| Compound | Space group | Theory | Calculated band gap [eV] |
|---|---|---|---|
| HfZrNb2Se6Te2 | Pm | hybrid DFT (HSE06) | 0.0 |